crystal & system & theory & remark & result \\
\hline
interstitial Cl in a stack of amorphous HfO2 between Ru(0001) electrodes & 1.8 Å from the electrode's outer plane at interface 1, 10.5×10¹³ per cm² & GGA-PBEsol & one site in one model & defect-to-electrode electron transfer (Bader charge analysis) -0.37; net Bader charge of the Cl atom -0.42 e \\
Al_Hf in an amorphous HfO₂/amorphous SiO₂ stack between TiN(001) electrodes with 1.7 excess O per nm² & 9.3 Å from the electrode's outer plane at interface 1 (with the amorphous HfO2) and 2.9 Å from the boundary between the oxides, in the amorphous HfO2, at a site bonded to 7 O, 8.6×10¹³ per cm² & HSE06 & one site in one model & defect-to-electrode electron transfer (Bader charge analysis) -0.50; distance from the Al atom to its nearest bonded neighbour, O 1.790 Å; net Bader charge of the Al atom 2.58 e \\